Calculated properties

rev-vdW-DF2 run on β-hydrogen elimination Ru(C2H5)Cp(CO)2* → Ru(C2H4)Cp(CO)2* + H* over Ru(101̄5) precovered with 4.1 C₂H₅ per nm², surface cell area 1.69 nm² (remark: this method missed its lab check on clean surfaces' barriers; any barrier to entering the layer is left out) finished: apparent activation barrier, referenced to the gas-phase reactant = -0.92 eV